SnBiSbS₄, isolated sheet; PBE; mean distance to the nearest neighbour 2.791 Å; height between the outermost atoms 9.983 Å; lattice constant a 4.022 Å; mean distance from the S site to its first shell of neighbours 2.861 Å
cubic Pt-Ta-Ru compound PtTaRu₂ [Fm3̄m], lattice parameters set to TiTaRu₂ values; PBE; mean distance to the nearest neighbour 2.710 Å; mean distance from the Pt site to its 8 nearest neighbours 2.710 Å
rhombohedral SiGe [R3̄m], lattice parameters set to SiSn values; PBEsol; mean distance to the nearest neighbour 2.547 Å; mean distance from the Ge site to its 4 nearest neighbours 2.616 Å
orthorhombic Sn₂SiGeO₈ [Immm], (001)-plane biaxial strain: -2.25%, cell clamped out of plane; PBEsol; mean distance to the nearest neighbour 1.827 Å; shortest distance from O to its first shell of neighbours 1.760 Å; longest distance from O to its first shell of neighbours 2.075 Å
MnBi2Se4, sheet; PBEsol; mean distance to the nearest neighbour 2.767 Å; height between the outermost atoms 10.02 Å; lattice constant a 4.021 Å; mean distance from the Se site to its 3 nearest neighbours 2.759 Å
monoclinic lithium niobium oxide LiNbO₃ [C2/m], uniaxial ε_[010] = +1.6%, ε⊥ = 0; PBEsol; mean distance to the nearest neighbour 1.965 Å; shortest distance from Li to its first shell of neighbours 2.024 Å; longest distance from Li to its first shell of neighbours 2.089 Å
B2 CoAl [Pm3̄m], lattice parameters set to CoFe values; PBEsol; mean distance to the nearest neighbour 2.422 Å; mean distance from the Al site to its 8 nearest neighbours 2.422 Å
BSb, isolated sheet; PBEsol; mean distance to the nearest neighbour 2.133 Å; height between the outermost atoms 0.000 Å; lattice constant a 3.695 Å; mean distance from the Sb site to its 3 nearest neighbours 2.133 Å
cubic indium gallium phosphide In₃GaP₄ [P4̄3m], uniaxial ε_[110] = -3%, ε⊥ = 0; PBE; mean distance to the nearest neighbour 2.447 Å; shortest distance from P to its first shell of neighbours 2.385 Å; longest distance from P to its first shell of neighbours 2.553 Å
Mo2S3Se [Pmn21], +3% biaxial strain in the (010) plane, other dimensions held; PBE+D3(BJ); mean distance to the nearest neighbour 2.442 Å; shortest distance from Mo to its first shell of neighbours 2.412 Å; longest distance from Mo to its first shell of neighbours 2.542 Å
GaAlNAs [P3m1], on the lattice of GaAlNP; PBEsol; mean distance to the nearest neighbour 2.046 Å; mean distance from the As site to its 4 nearest neighbours 2.315 Å
h-TiAl₂, uniaxial ε_[001] = +2.25%, ε⊥ = 0; PBE; mean distance to the nearest neighbour 2.739 Å; shortest distance from Ti to its first shell of neighbours 2.735 Å; longest distance from Ti to its first shell of neighbours 3.008 Å
monoclinic Ag-Cu-Sn compound Ag₃Cu₃Sn₂ [Pm], uniaxial ε_[001] = +2%, ε⊥ = 0; r2SCAN; mean distance to the nearest neighbour 2.744 Å; shortest distance from Sn to its first shell of neighbours 2.706 Å; longest distance from Sn to its first shell of neighbours 3.172 Å
rhombohedral LaScBiAlO₆ [R3], under +1.8% shear between [112̄0] and [11̄00]; PBE; mean distance to the nearest neighbour 2.047 Å; shortest distance from La to its first shell of neighbours 2.321 Å; longest distance from La to its first shell of neighbours 2.340 Å
tetragonal magnesium zinc oxide MgZn₃O₄ [I4̄2m], (100)-plane biaxial strain: +3%, cell clamped out of plane; PBE; mean distance to the nearest neighbour 2.032 Å; shortest distance from O to its first shell of neighbours 2.028 Å; longest distance from O to its first shell of neighbours 2.043 Å
tin oxide SnO, isolated sheet, εyy = +2.4%, other strain components zero, y in-plane and ⊥ shortest lattice vector; PBEsol; mean distance to the nearest neighbour 2.230 Å; height between the outermost atoms 2.321 Å; shortest distance from O to its first shell of neighbours 2.230 Å; longest distance from O to its first shell of neighbours 2.244 Å